Computed values

crystal  space group  functional  result
monoclinic CuNiSe4  P2_1/c, #14  r2SCAN  copper 3d density of states at the Fermi energy per eV per copper atom 0.42; nickel 3d density of states at the Fermi energy per eV per nickel atom 0.23; selenium 4p density of states at the Fermi energy per eV per selenium atom 0.33
LaCuAl3  I4mm  r2SCAN  worst-axis ρ0λ 23.6 ×10⁻¹⁶ Ω m²
BaMgSe2  Pnma  r²SCAN+rVV10  electron m* (∥ b) 0.41 m_e; electron effective mass along the c axis 0.48 m_e; electron effective mass along a 0.58 m_e
YMg2PaS6  R3  r2SCAN  formation energy per atom -1.85 eV per atom
Hf2Ga  P63/mmc  r2SCAN  unscreened Drude plasma frequency ħω_p 4.18 eV; minimum unscreened plasma energy over polarizations 3.46 eV; position of the lowest plasmon resonance 17.06 eV; absorptance averaged over the solar spectrum in the opaque limit 47 %; luminous transmittance of a 10 nm thick film 24 %; width of the photon-energy range with hyperbolic dispersion 0.00 eV
C2H6NiO6  P21/c  r²SCAN+U+rVV10 shifted to the HSE06 gap  long-wavelength refractive index 1.58; optical dielectric constant 2.49; n(589 nm) 1.59; zero-frequency electronic birefringence Δn(0) 0.076; 589 nm birefringence 0.081; Abbe number 55
tetragonal Ca2ScRh7As3  I-4m2, #119  r2SCAN  occupation n_3d per Sc atom 1.7; Sc 3d-band center vs. EF (occupied states) -2.32 eV; occupation n_4d per Rh atom 8.4; Rh 4d-band center vs. EF (occupied states) -2.38 eV; occupation n_4s per As atom 1.6; As 4s-band center vs. EF (occupied states) -12.05 eV
Mg2Pd9Cu  P4/mmm  r2SCAN  shear modulus μ 45.0 GPa; modulus of elasticity 123 GPa; Poisson ratio (ν) 0.37; ρ 9.99 g/cc; B 154 GPa; universal anisotropy index (5G_V/GR + KV/KR − 6) 1.3